Computed values

PBEsol gives SrLaAg$_{2}$Sn$_{2}$ (space group No. 164) a formation energy of -0.60 eV/atom.
rev-vdW-DF2 predicts that Zn$_{5}$AuCu$_{2}$ (space group No. 139) (remark: doubtful: it includes the strain energy of another functional's geometry) has a formation energy of -0.08 eV/atom.
PBEsol predicts that Pd$_{2}$CuIn (space group No. 123) has a density of states within about 0.2 eV of the Fermi level of 0.221 states/eV per atom, a mean Fermi velocity of 6.491 10⁵ m/s, a Drude plasma energy (mean over directions) of 4.949 eV, a Drude plasma energy (in the basal plane) of 4.333 eV, a Drude plasma energy (along c) of 5.995 eV and a resistivity times mean free path, ρλ (mean over directions) of 17.37 10⁻¹⁶ Ω m².
PET-OMat-S (machine-learned potential) gives Ba2YS3 (space group P-3m1) a lowest optical phonon at the zone centre (negative if imaginary) of 68.02 cm⁻¹.
r2SCAN gives Ta$_{2}$Fe$_{3}$Mn (space group No. 166) a lowest optical phonon at the zone centre (negative if imaginary) of 134.5 cm⁻¹.
r²SCAN+D3(BJ)-ATM predicts that rhombohedral LaAlO$_{3}$ (space group No. 167) has a computed smallest direct gap of 4.429 eV. Experimentally, LaAlO3 (R-3c) has a band gap of 5.6 eV (perovskite).
PET-OMAD-S (machine-learned potential) predicts that L12 TaRh$_{3}$ (uniaxially strained by -2.4% along [110]) (remark: without LO-TO splitting) has a highest zone-center phonon of 254 cm-1.
r2SCAN gives Ru2Co2Ni (space group P2/m) (-3% biaxial strain in the (001) plane, other dimensions held) a density of states within about 0.2 eV of the Fermi level of 1.011 states/eV per atom, a spin polarisation near the Fermi level of -25.15 %, a largest spin moment on one atom of 2.017 μB, an energy relative to the unstrained cell of 45.85 meV/atom and a mean in-plane stress, positive in tension of -21.69 GPa.